With r2SCAN+rVV10, we obtain for InPO4 in I41/amd an energy of formation of -2.28 eV/atom.